Computed values

When TaN [P-6m2] is calculated with WC (remark: doubtful: it includes the strain energy of another functional's geometry), the ΔE relative to P-62m is 12.96 meV/atom.